## Li4Be3V3O12Cl (P-43n)
r2SCANh results
net magnetic moment μ: 0.00 Bohr magnetons per atom

## NaSrSiTe (P-4)
r2SCAN+rVV10 results
ρ: 3.44 g/cc
energy above the convex hull of competing phases: 173 meV per atom
E<sub>coh</sub>: 3.51 eV atom⁻¹

## BaSc<sub>12</sub>Al<sub>6</sub>N<sub>9</sub> (P-31m)
r²SCAN results
formation energy from the elements: -1.44 eV atom⁻¹

## Rb<sub>2</sub>BaO<sub>2</sub> (P-3m1)
r²SCAN results
cell volume per atom: 25.8 Å³ per atom

## Li<sub>7</sub>Co<sub>8</sub>C<sub>32</sub>O<sub>32</sub>I (R3m)
r²SCAN results
ρ: 1.87 g/cc
E<sub>coh</sub>: 5.61 eV atom⁻¹

## HfTaOs<sub>2</sub> (Fm-3m)
r2SCAN+rVV10 results
G: 73 GPa
Young's modulus: 201 GPa

## GeSi<sub>2</sub>O<sub>6</sub> (C2/c)
r2SCAN+rVV10 results
effective mass of electrons: 0.54 m0

## AlV<sub>2</sub>O<sub>4</sub> (R3m)
r²SCAN results
flatness of the Wulff polyhedron: 1

## Y3BiO7 (P-1)
HSE results
calculated band gap E<sub>g</sub>: 3.05 eV

## TaNiP (Pnma)
r²SCAN results
formation energy from the elements: -0.80 eV atom⁻¹

## Hf4Si5Se (Cmcm)
r²SCAN results
formation energy from the elements: -0.84 eV atom⁻¹

## Mg<sub>20</sub>Sb<sub>13</sub> (C2/m)
r2SCAN+rVV10 results
G: 10 GPa
Young's modulus: 28 GPa

## W<sub>6</sub>OBr<sub>3</sub>Cl<sub>7</sub> (R32)
r2SCAN+rVV10 results
ρ: 6.39 g/cc
energy above the convex hull of competing phases: 94 meV per atom
E<sub>coh</sub>: 4.77 eV atom⁻¹

## CsCa<sub>2</sub>Cu<sub>9</sub>As<sub>5</sub> (P-6m2)
GGA-PBEsol results
bulk modulus: 72 GPa

## (001) Nb<sub>10</sub>ZnAl<sub>4</sub> surface (I4/m)
r²SCAN results
E<sub>surf</sub>: 2.13 J/m²

## (10-12) Nb<sub>2</sub>Co<sub>3</sub>Al surface (P6<sub>3</sub>/mmc)
r²SCAN results
work function Φ: 3.93 eV